When interstitial H near the pseudomorphic Al0.25Ga0.75N/GaN(0001) interface (2.5 Å into GaN from interface 2, N face (000-1) of GaN against Al0.25Ga0.75N, bonded to 1 N at charge +1 and to 3 Ga at charge -1) is calculated with HSE06 (remark: one site in one model; this method missed its lab check), the isotropic H-1 hyperfine coupling of the atom with the most spin (charge state 0) is 1196.8 MHz.
We ran HSE06 on H interstitial near the amorphous SiO2/amorphous InGaZnO4 interface (0.6 Å inside a-InGaZnO4 from interface 2, O coordination number 1 (q = +1) and 1 (q = -1)) (remark: one site in one model; this method missed its lab check) and found that its isotropic H-1 hyperfine coupling of the atom with the most spin (charge state 0) is 1245.4 MHz.
When interstitial H near the interface of nitrided SiO2 on 4H-SiC(11-20) (5.5 Å into the amorphous SiO2 from interface 1, bonded to 1 O at charge +1, bonded to 1 Si at charge -1) is calculated with HSE06 (remark: one site in one model; this method missed its lab check), the isotropic H-1 hyperfine coupling of the atom with the most spin (charge state 0) is 1453.2 MHz.
When interstitial H near the interface of amorphous Al2O3 on amorphous InGa3Zn2O8 (1.3 Å into the amorphous InGa3Zn2O8 from interface 2, bonded to 1 O at charge +1, bonded to 1 Ga + 1 In at charge -1) is calculated with HSE06 (remark: one site in one model; this method missed its lab check), the isotropic H-1 hyperfine coupling of the atom with the most spin (charge state 0) is 1357.4 MHz.